Computed values

We ran MACE-MPA-0 (machine-learned potential) on tetragonal CuPt6Cr [P4/mmm, tetragonal] (P4/mmm atomic arrangement with 33% mixed pairs) and found that its energy relative to the Fm-3m order is -4.742 meV/atom. When tetragonal BiPd2Y [P4/mmm, tetragonal] (P4/mmm atomic arrangement with 67% mixed pairs) is calculated with r²SCAN, the energy relative to the Fm-3m order is 96.51 meV/atom. We ran TPSS on tetragonal W2TiTa [P4/mmm, tetragonal] (remark: doubtful: it includes the strain energy of another functional's geometry) and found that its energy relative to the Fm-3m order is 12.38 meV/atom. We ran HSE on tetragonal Bi2SnHg [P4/mmm, tetragonal] (remark: doubtful: it includes the strain energy of another functional's geometry) and found that its energy relative to the Fm-3m order is -18.42 meV/atom.